Calculated properties

compound & case & method & remark & result \\
\hline
reaction Al(N(CH3)2)(dmap)* → Al(dmap)* + N(CH3)2* on Al-terminated NiAl(100) & dmap: 1-dimethylamino-2-propoxide & r2SCAN+rVV10//rev-vdW-DF2 & the same calculation in rev-vdW-DF2 missed its lab check & barrier height from the adsorbed reactant to the transition state 0.84 eV \\
F-transfer step from adsorbed SiF(CH$_3$)$_3$ to the Pt(111) surface, SiF(CH$_3$)$_3$* → Si(CH$_3$)$_3$* + F* & - & rev-vdW-DF2 & this method missed its lab check & barrier height from the adsorbed reactant to the transition state 1.38 eV; apparent activation energy relative to the gas-phase reactant 0.91 eV \\
reaction Pt(CH2CHCH2)2* → Pt(CH2CHCH2)* + CH2CHCH2* on Si-terminated PtSi(011) (axes b < a < c) precovered with 3.8 CH3 per nm² & 1.58 nm² cell & r2SCAN+rVV10//rev-vdW-DF2 & the same calculation in rev-vdW-DF2 missed its lab check on clean surfaces' barriers; the layer rearranges into a higher form than its reference, and a lower one may exist; only an estimate, as no saddle converged & barrier height from the adsorbed reactant to the transition state 0.46 eV; apparent activation energy relative to the gas-phase reactant -2.24 eV; change in apparent activation energy relative to the clean surface, both measured from the gas phase 1.64 eV \\
decomposition of adsorbed C$_2$H$_5$ to adsorbed CH$_3$ and adsorbed CH$_2$ on the Rh(100) surface & - & rev-vdW-DF2 & this method missed its lab check & barrier height from the adsorbed reactant to the transition state 1.01 eV \\
HCN(ads) → CH(ads) + N(ads) on Al/Cu-terminated η2-CuAl(001) in the b < c < a axis setting & - & rev-vdW-DF2 & this method missed its lab check; the barrier may be too low, as DFT didn't follow the whole path & barrier height from the adsorbed reactant to the transition state 1.72 eV; apparent activation energy relative to the gas-phase reactant 0.33 eV \\
SiH$_3$Cl* dissociating to SiH$_3$* + Cl* on Ni/Si-terminated NiSi(111) at 1.3 iPr-amd/nm² & 1.54 nm² cell, iPr-amd: N,N'-diisopropylacetamidinate & optB88-vdW//rev-vdW-DF2 & the same calculation in rev-vdW-DF2 missed its lab check on clean surfaces' barriers; an adsorbed state may be short-lived; only an estimate, as no saddle converged & barrier height from the adsorbed reactant to the transition state 0.39 eV \\
surface decomposition of CH$_2$* to CH* + H* on the Al termination of Ni$_2$Al$_3$(10$\bar{1}$1) & - & optB88-vdW//rev-vdW-DF2 & the same calculation in rev-vdW-DF2 missed its lab check & barrier height from the adsorbed reactant to the transition state 1.27 eV \\
RuH$_2$(PF$_3$)$_4$(ads) → RuH$_2$(PF$_3$)$_3$(ads) + PF$_3$(ads) on RuAl(100) (Al termination, Al precoverage 14.9 nm⁻²) & 1.61 nm² cell & RPBE//rev-vdW-DF2 & the layer is metastable; the reactant is unbound in this method, so this means little & barrier height from the adsorbed reactant to the transition state 0.67 eV \\